Al2Ga2As3Sb (Pmm2); PET-MAD-S 1.6 (machine-learned potential); longitudinal speed of sound in a polycrystal 4.925 km/s; transverse speed of sound in a polycrystal 2.827 km/s; elastic Debye temperature 322.5 K
AlSb (F-43m); PBE+D3; longitudinal speed of sound in a polycrystal 4.803 km/s; transverse speed of sound in a polycrystal 2.733 km/s; elastic Debye temperature 291.5 K; vs experimental value: longitudinal speed of sound 4.85 km/s (298 K), transverse speed of sound 2.84 km/s, Debye temperature 292 K (zincblende, 300 K)
α-germanium; DFT (r2SCAN); longitudinal speed of sound in a polycrystal 5.230 km/s; transverse speed of sound in a polycrystal 3.229 km/s; elastic Debye temperature 373.7 K; vs experimental value: longitudinal speed of sound 5400 m/s, transverse speed of sound 3.207 km/s (cubic, 0 K), Debye temperature 374 K
rocksalt aluminum nitride; DFT (r2SCAN); longitudinal speed of sound in a polycrystal 12.06 km/s; transverse speed of sound in a polycrystal 7.664 km/s; elastic Debye temperature 1244 K; vs experimental value: AlN (P63mc): longitudinal speed of sound 10.72 km/s (ceramic, hot pressed, 1% porosity), transverse speed of sound 6280 m/s (ceramic); AlN (hexagonal, P63mc): Debye temperature 903 K (from elastic constants, from single-crystal elastic constants)
zincblende gallium antimonide; DFT (r2SCAN); longitudinal speed of sound in a polycrystal 4.277 km/s; transverse speed of sound in a polycrystal 2.515 km/s; elastic Debye temperature 271.0 K; vs experimental value: longitudinal speed of sound 4.3 km/s, transverse speed of sound 2.52 km/s, Debye temperature 265 K
Ga₆Sb₄AsP (Cm); PET-MAD-S 1.6 (machine-learned potential); longitudinal speed of sound in a polycrystal 4.357 km/s; transverse speed of sound in a polycrystal 2.555 km/s; elastic Debye temperature 283.8 K
CdZn₃Se₄ (P4̄3m); Stillinger-Weber (force field); longitudinal speed of sound in a polycrystal 4.460 km/s; transverse speed of sound in a polycrystal 2.376 km/s; elastic Debye temperature 274.3 K
Sn₂SiGe (Imm2); GFN1-xTB (tight binding); longitudinal speed of sound in a polycrystal 4.319 km/s; transverse speed of sound in a polycrystal 2.078 km/s; elastic Debye temperature 229.6 K
zincblende cadmium sulphide; PET-OMat-S (machine-learned potential); longitudinal speed of sound in a polycrystal 4.128 km/s; transverse speed of sound in a polycrystal 2.010 km/s; elastic Debye temperature 226.4 K; vs experimental value: CdS (hexagonal, class 6mm, P63mc): transverse speed of sound 1800 m/s (piezoelectrically stiffened shear mode v4D); CdS (hexagonal, point group 6mm, P63mc): longitudinal speed of sound 4500 m/s (single crystal, extensional mode); CdS (wurtzite, P63mc): Debye temperature 219.32 K (from elastic constants)
Ga₂InAl₅P₂As₆ (Pm); PET-OMat-S (machine-learned potential); longitudinal speed of sound in a polycrystal 5.440 km/s; transverse speed of sound in a polycrystal 3.135 km/s; elastic Debye temperature 361.7 K
Mg₂SiGeO₆ (Cm); DFT (PBEsol); longitudinal speed of sound in a polycrystal 7.687 km/s; transverse speed of sound in a polycrystal 4.407 km/s; elastic Debye temperature 666.0 K
rocksalt tin monoselenide; PET-MAD-S 1.6 (machine-learned potential); longitudinal speed of sound in a polycrystal 3.766 km/s; transverse speed of sound in a polycrystal 2.087 km/s; elastic Debye temperature 229.5 K; vs experimental value: SnSe (Pnma): longitudinal speed of sound 2730 m/s (ultrasonic pulse echo), transverse speed of sound 1250 m/s (ultrasonic pulse echo); SnSe (orthorhombic, Pnma): Debye temperature 210 K (80 K)
Mg₂SiO₄ (magnesium orthosilicate) (Fd3̄m); DFT (r2SCAN); longitudinal speed of sound in a polycrystal 10.18 km/s; transverse speed of sound in a polycrystal 6.063 km/s; elastic Debye temperature 949.6 K; vs experimental value: longitudinal speed of sound 9.79 km/s (ringwoodite, anhydrous), transverse speed of sound 5.77 km/s (ringwoodite, anhydrous), Debye temperature 1019 K (spinel, calorimetric, from heat capacity at 350-700 K)